HSE06 (partly with r2SCAN force constants) + T-matrix and Boltzmann transport predicts that a K(Si) center in 4H-silicon carbide (4H polytype, quasi-cubic (k) Si site, charge +1, 2 unpaired electrons, no free-carrier scattering, 1e20 defects/cm³) (remark: the same calculation in r2SCAN missed its lab check on dopants that give free carriers; the defect's scattering is probably a little low; leaves out scattering by the defect's spin or reorientation; from a small supercell, whose images affect the defect strongly) has an avg. phonon-defect scattering rate (ΔIFC only, f = 2 THz) of 1.0 ns⁻¹, an avg. phonon-defect scattering rate (ΔIFC only, f = 3 THz) of 7.3 ns⁻¹, an avg. phonon-defect scattering rate (ΔIFC only, f = 4 THz) of 53 ns⁻¹, an avg. phonon-defect scattering rate (ΔIFC only, f = 6 THz) of 240 ns⁻¹, an avg. phonon-defect scattering rate (ΔIFC only, f = 8 THz) of 130 ns⁻¹ and an avg. phonon-defect scattering rate (ΔIFC only, f = 12 THz) of 110 ns⁻¹.
HSE06 (partly with r2SCAN force constants) + T-matrix and Boltzmann transport predicts that a substitutional vanadium impurity at the Zn site in indium gallium zinc oxide (ZnInGaO4) (R3m) (ordered model, charge +3, no free-carrier scattering, 1e20 defects/cm³) (remark: the same calculation in r2SCAN missed its lab check on dopants that give free carriers; the defect's scattering is probably a little low; the real, disordered material conducts heat much less well) has an avg. phonon-defect scattering rate (ΔIFC only, f = 0.5 THz) of 0.070 ns⁻¹ and an avg. phonon-defect scattering rate (ΔIFC only, f = 1 THz) of 1.6 ns⁻¹.
r2SCAN + T-matrix and Boltzmann transport predicts that an Au(i) center in aluminum nitride (AlN) (charge +1, no free-carrier scattering, 1e20 defects/cm³) (remark: this method missed its lab check on dopants that give free carriers; the defect's scattering is probably a little low; rough, as an atom is too loosely held to be harmonic) has an avg. phonon-defect scattering rate (ΔIFC only, f = 2 THz) of 1.0 ns⁻¹, an avg. phonon-defect scattering rate (ΔIFC only, f = 3 THz) of 9.6 ns⁻¹, an avg. phonon-defect scattering rate (ΔIFC only, f = 4 THz) of 96 ns⁻¹, an avg. phonon-defect scattering rate (ΔIFC only, f = 6 THz) of 140 ns⁻¹, an avg. phonon-defect scattering rate (ΔIFC only, f = 8 THz) of 160 ns⁻¹ and an avg. phonon-defect scattering rate (ΔIFC only, f = 12 THz) of 210 ns⁻¹.
PBEsol (partly with r2SCAN force constants) + T-matrix and Boltzmann transport gives a C(i) center in zinc(II) oxide (ZnO) (charge +1, 1 unpaired electron, no free-carrier scattering, 1e20 defects/cm³) (remark: the same calculation in r2SCAN missed its lab check on dopants that give free carriers; the defect's scattering is probably a little low; leaves out scattering by the defect's spin or reorientation; from a small supercell, whose images affect the defect strongly; rough, as an atom is too loosely held to be harmonic) an avg. phonon-defect scattering rate (ΔIFC only, f = 1.5 THz) of 7.4 ns⁻¹, an avg. phonon-defect scattering rate (ΔIFC only, f = 2 THz) of 52 ns⁻¹, an avg. phonon-defect scattering rate (ΔIFC only, f = 3 THz) of 66 ns⁻¹ and an avg. phonon-defect scattering rate (ΔIFC only, f = 4 THz) of 58 ns⁻¹.
HSE06 (partly with r2SCAN force constants) + T-matrix and Boltzmann transport gives a Cr(Ga) center in β-gallia (C2/m) (octahedral Ga site, charge +1, 2 unpaired electrons, no free-carrier scattering, 1e20 defects/cm³) (remark: the same calculation in r2SCAN missed its lab check on dopants that give free carriers; the defect's scattering is probably a little low; leaves out scattering by the defect's spin or reorientation; the change in the bonds probably reaches beyond the atoms calculated) an avg. phonon-defect scattering rate (ΔIFC only, f = 1.5 THz) of 9.6 ns⁻¹, an avg. phonon-defect scattering rate (ΔIFC only, f = 2 THz) of 60 ns⁻¹, an avg. phonon-defect scattering rate (ΔIFC only, f = 3 THz) of 51 ns⁻¹, an avg. phonon-defect scattering rate (ΔIFC only, f = 4 THz) of 37 ns⁻¹ and an avg. phonon-defect scattering rate (ΔIFC only, f = 6 THz) of 39 ns⁻¹.